Calculated properties

compound & space group & functional & K0 [GPa] & experiment \\
\hline
Nb2CrB2 & P4/mbm & r²SCAN & 268 & - \\
monoclinic Sc2Au6In & C2/m & r²SCAN & 123 & - \\
monoclinic Y2NiGa2 & C2/m & r²SCAN & 84 & - \\
orthorhombic Zr6O11 & Pmm2 & r²SCAN & 173 & - \\
tetragonal V4FePt5 & P4/mmm & r²SCAN & 253 & - \\
orthorhombic NbNiAl & Imma & r²SCAN & 188 & - \\
LaGaF6 & Fm-3m & r²SCAN & 85 & - \\
triclinic C4H3Cl4O4Rb & P-1 & r2SCAN+rVV10 & 14 & - \\
AuIrS2 & R-3m & r²SCAN & 130 & - \\
hexagonal NH4In(C2O4)2·2H2O & P6_222 & r2SCAN+rVV10 & 45 & - \\
Ba2ZnF6 & Cmce & r²SCAN & 70 & - \\
orthorhombic AgPdTe2 & Pmma & r²SCAN & 79 & - \\
strontium bromapatite (Sr5(PO4)3Br) & - & r²SCAN & 72 & - \\
Bi10Te3 & R-3m & r2SCAN+rVV10 & 34 & - \\
V2Fe3Si & P63/mmc & r²SCAN & 156 & - \\
La2Ni4ZnAs3 & P-4m2 & r²SCAN & 123 & - \\
BaZn2AlSi & Imm2 & r²SCAN & 59 & - \\
LaAg4Al8 & I4/mmm & r²SCAN & 94 & - \\
triclinic BaMn3Ti18O38 & P-1 & r2SCAN+U & 178 & - \\
triclinic BaFe2Nb4O14 & P-1 & r2SCAN+U & 44 & - \\
triclinic C12H16FNO4 & P-1 & r2SCAN+rVV10 & 14 & - \\
Cu6ZnIn & Pmm2 & r²SCAN & 137 & - \\
ZnF2 & Pa-3 & r²SCAN & 132 & ZnF2 (rutile, P42/mnm): bulk modulus = 110.54 GPa (298 K, adiabatic, Hill average of single-crystal constants, ultrasonic pulse) \\
orthorhombic Sc6Mg5Zn & Cmmm & r²SCAN & 55 & - \\
AcZrAsO2 & Cmcm & r²SCAN & 121 & - \\
KB5O7(OH)2 & P21/c & r²SCAN & 37 & - \\
monoclinic BiCuO3 & P2_1/c & r²SCAN & 47 & - \\
Rb2PbBr4 & Pbam & r2SCAN+rVV10 & 17 & - \\
Ba2CaSn2 & C2/m & r²SCAN & 27 & - \\
orthorhombic Ba2BiCu4O8 & Cmmm & r²SCAN & 117 & - \\
monoclinic Na2GeSe3 & P2_1/c & r2SCAN+rVV10 & 20 & - \\
orthorhombic Sr2GaGe & Amm2 & r²SCAN & 38 & - \\